DFT results

[PBEsol] F6 Rb1 U1 (space group R3̄, #148): mass density = 5.177 g/cm^3, ⟨dNN⟩ = 2.183 angstrom, a-axis lattice constant = 7.784 angstrom, c-axis lattice parameter = 8.023 angstrom, ⟨dNN⟩ (Rb site, 12-fold coordination) = 3.083 angstrom
[r²SCAN] La2Ag4Al3Si (space group P-4m2): mass density = 6.469 g/cm^3, ⟨dNN⟩ = 2.752 angstrom, a-axis lattice constant = 4.427 angstrom, c-axis lattice parameter = 10.72 angstrom, average Ag-site bond length (first coordination sphere) = 2.609 angstrom
[PBEsol] Al7 Cd1 Sr2 (space group P4̄m2, #115): mass density = 3.576 g/cm^3, ⟨dNN⟩ = 2.788 angstrom, a-axis lattice constant = 4.413 angstrom, c-axis lattice parameter = 11.36 angstrom, ⟨dNN⟩ (Cd site, 4-fold coordination) = 2.707 angstrom
[HSE06] N2 Pt1 (space group Pa3̄, #205), biaxially strained by +0.8% in the (001) plane: mass density = 13.35 g/cm^3, ⟨dNN⟩ = 1.633 angstrom, min. Pt–1NN distance = 2.066 angstrom, largest Pt–ligand distance in the first coordination shell = 2.081 angstrom, εzz (z normal to the (001) plane) = -0.186 %
[r²SCAN] Cu4 Nb1 Ti4 W3 (space group Pmm2, #25): mass density = 10.20 g/cm^3, ⟨dNN⟩ = 2.641 angstrom
[r²SCAN] Se3 Sn2 Te1 Zn2 (space group P4mm, #99): mass density = 6.142 g/cm^3, ⟨dNN⟩ = 2.650 angstrom, a-axis lattice constant = 4.154 angstrom, c-axis lattice parameter = 11.48 angstrom, ⟨dNN⟩ (Zn site, 6-fold coordination) = 2.831 angstrom
[r²SCAN] In1 P4 Sc1 Y2 (space group I4̄m2, #119): mass density = 4.424 g/cm^3, ⟨dNN⟩ = 2.739 angstrom, a-axis lattice constant = 5.586 angstrom, c-axis lattice parameter = 11.10 angstrom, ⟨dNN⟩ (P site, 6-fold coordination) = 2.788 angstrom
[r²SCAN] Au5 Pd4 (space group C2/m, #12): mass density = 15.90 g/cm^3, ⟨dNN⟩ = 2.828 angstrom, b lattice parameter = 4.030 angstrom, β (conventional cell) = 108.1 deg, ⟨dNN⟩ (Au site, 12-fold coordination) = 2.851 angstrom
[PBEsol] Hf1 S6 Se2 Sn3 (space group C2, #5): mass density = 5.151 g/cm^3, ⟨dNN⟩ = 2.555 angstrom, a-axis lattice constant = 12.74 angstrom, b lattice parameter = 7.352 angstrom, c-axis lattice parameter = 7.442 angstrom, β (conventional cell) = 125.1 deg
[r²SCAN] Bi2 S2 Te1 (space group I4/mmm, #139): mass density = 7.251 g/cm^3, ⟨dNN⟩ = 2.935 angstrom, a-axis lattice constant = 4.601 angstrom, c-axis lattice parameter = 13.19 angstrom, ⟨dNN⟩ (S site, 4-fold coordination) = 2.737 angstrom
[HSE06] As2 In5 P2 Sb1 (space group P1, #1), P1 ordered phase, 44% dissimilar pairs: mass density = 5.295 g/cm^3, ⟨dNN⟩ = 2.605 angstrom, a-axis lattice constant = 7.471 angstrom, b lattice parameter = 7.480 angstrom, c-axis lattice parameter = 11.43 angstrom
[PBEsol] Hf1 Rh1 (space group P4/mmm, #123): mass density = 13.77 g/cm^3, ⟨dNN⟩ = 2.807 angstrom, a-axis lattice constant = 3.165 angstrom, c-axis lattice parameter = 3.389 angstrom, ⟨dNN⟩ (Hf site, 12-fold coordination) = 2.926 angstrom
[r²SCAN] Ga5Al3As8 (space group Amm2): mass density = 4.680 g/cm^3, ⟨dNN⟩ = 2.455 angstrom, a-axis lattice constant = 4.012 angstrom, b lattice parameter = 16.05 angstrom, c-axis lattice parameter = 11.34 angstrom, ⟨dNN⟩ (As site, 4-fold coordination) = 2.456 angstrom
[r²SCAN] Sr3Y2Cu2O5Se2 (space group I4/mmm): mass density = 5.356 g/cm^3, ⟨dNN⟩ = 2.396 angstrom, a-axis lattice constant = 4.312 angstrom, c-axis lattice parameter = 26.87 angstrom, ⟨dNN⟩ (Y site, 5-fold coordination) = 2.171 angstrom
[r²SCAN] Mg3 Mn1 N2 O1 (space group P4/mmm, #123): mass density = 3.734 g/cm^3, ⟨dNN⟩ = 1.981 angstrom, a-axis lattice constant = 3.060 angstrom, c-axis lattice parameter = 8.164 angstrom, ⟨dNN⟩ (Mn site, 2-fold coordination) = 1.847 angstrom
[r²SCAN] Cu3 P2 Sc1 (space group P3̄m1, #164): mass density = 5.931 g/cm^3, ⟨dNN⟩ = 2.404 angstrom, a-axis lattice constant = 3.879 angstrom, c-axis lattice parameter = 6.393 angstrom, ⟨dNN⟩ (Sc site, 14-fold coordination) = 2.934 angstrom
[PBEsol] Co1 S6 Ti3 (space group R3̄, #148): mass density = 4.205 g/cm^3, ⟨dNN⟩ = 2.315 angstrom, a-axis lattice constant = 5.726 angstrom, c-axis lattice parameter = 16.48 angstrom, ⟨dNN⟩ (Co site, 6-fold coordination) = 2.280 angstrom
[r²SCAN] PdSn3P4 (space group I-42m): mass density = 5.056 g/cm^3, ⟨dNN⟩ = 2.420 angstrom, a-axis lattice constant = 5.772 angstrom, c-axis lattice parameter = 11.56 angstrom, ⟨dNN⟩ (Sn site, 4-fold coordination) = 2.560 angstrom
[r²SCAN] La4 P1 Te3 (space group Cmmm, #65): mass density = 6.154 g/cm^3, ⟨dNN⟩ = 3.095 angstrom, a-axis lattice constant = 9.151 angstrom, b lattice parameter = 12.80 angstrom, c-axis lattice parameter = 4.467 angstrom, ⟨dNN⟩ (P site, 6-fold coordination) = 3.001 angstrom
[PBEsol] Bi1 Br6 In1 Na2 (space group R3, #146): mass density = 4.246 g/cm^3, ⟨dNN⟩ = 2.912 angstrom, a-axis lattice constant = 7.495 angstrom, c-axis lattice parameter = 20.48 angstrom, ⟨dNN⟩ (Na site, 6-fold coordination) = 2.992 angstrom
[r²SCAN] C1 Hf2 N3 V2 (space group Cmmm, #65): mass density = 10.16 g/cm^3, ⟨dNN⟩ = 2.109 angstrom, a-axis lattice constant = 6.186 angstrom, b lattice parameter = 8.751 angstrom, c-axis lattice parameter = 3.098 angstrom, ⟨dNN⟩ (Hf site, 6-fold coordination) = 2.189 angstrom
[PBEsol] hexagonal La₂O₃: mass density = 6.778 g/cm^3, ⟨dNN⟩ = 2.419 angstrom, a-axis lattice constant = 3.906 angstrom, c-axis lattice parameter = 6.041 angstrom, ⟨dNN⟩ (La site, 7-fold coordination) = 2.509 angstrom; vs expt.: density 6.51 g/cm³ (theoretical full density), a = 3.938, c = 6.128 Å (hexagonal A-type)
[r2SCAN+rVV10] Mo4 Se8 Te2 Ti1 (space group P3m1, #156): mass density = 6.703 g/cm^3, ⟨dNN⟩ = 2.571 angstrom, a-axis lattice constant = 3.407 angstrom, c-axis lattice parameter = 32.49 angstrom, ⟨dNN⟩ (Mo site, 6-fold coordination) = 2.601 angstrom
[PBEsol] Hg1 Pb1 Y1 (space group P6₃mc, #186): mass density = 10.76 g/cm^3, ⟨dNN⟩ = 3.042 angstrom, a-axis lattice constant = 5.050 angstrom, c-axis lattice parameter = 6.940 angstrom, ⟨dNN⟩ (Y site, 14-fold coordination) = 3.408 angstrom
[PBEsol] wurtzite ZnTe (space group P63mc): mass density = 5.731 g/cm^3, ⟨dNN⟩ = 2.627 angstrom, a-axis lattice constant = 4.281 angstrom, c-axis lattice parameter = 7.046 angstrom, ⟨dNN⟩ (Zn site, 4-fold coordination) = 2.628 angstrom; vs expt.: a = 4.31, c = 7.09 Å (hexagonal high-temperature form, high-temperature form, above 430 C); ZnTe (zincblende, F-43m): density 5.636 g/cm³
[r²SCAN] In1 N1 Sn2 (space group R3m, #160): mass density = 7.184 g/cm^3, ⟨dNN⟩ = 2.625 angstrom, a-axis lattice constant = 3.297 angstrom, c-axis lattice parameter = 26.98 angstrom, ⟨dNN⟩ (Sn site, 3-fold coordination) = 2.506 angstrom
[r²SCAN] S1 Te3 Zn4 (space group P4̄3m, #215): mass density = 5.373 g/cm^3, ⟨dNN⟩ = 2.490 angstrom, a-axis lattice constant = 5.935 angstrom, ⟨dNN⟩ (Zn site, 4-fold coordination) = 2.573 angstrom
[PBEsol] In3B3PSb5 (space group Pmm2): mass density = 6.788 g/cm^3, ⟨dNN⟩ = 2.479 angstrom, a-axis lattice constant = 5.047 angstrom, b lattice parameter = 5.088 angstrom, c-axis lattice parameter = 9.686 angstrom, average B-site bond length (first coordination sphere) = 2.719 angstrom
[PBEsol] Au2 Ga1 Se3 (space group Cc, #9) (remark: doubtful): mass density = 7.963 g/cm^3
[HSE06] Li2MnCl4 (space group I-4): mass density = 2.026 g/cm^3, ⟨dNN⟩ = 2.375 angstrom, a-axis lattice constant = 5.564 angstrom, ⟨dNN⟩ (Li site, 4-fold coordination) = 2.378 angstrom
[r²SCAN] ScAl3N4 (space group P-43m): mass density = 3.316 g/cm^3, ⟨dNN⟩ = 1.933 angstrom
[HSE06+D3] GaAs5Se6Te3 (space group P3m1): mass density = 5.962 g/cm^3, ⟨dNN⟩ = 2.664 angstrom, a-axis lattice constant = 3.835 angstrom, c-axis lattice parameter = 28.45 angstrom, ⟨dNN⟩ (Ga site, 3-fold coordination) = 2.515 angstrom